Simulation summary

formula, symmetry, functional, volume [Å³ per atom]
NaScSe2, P3m1, DFT (r2SCAN), 23.0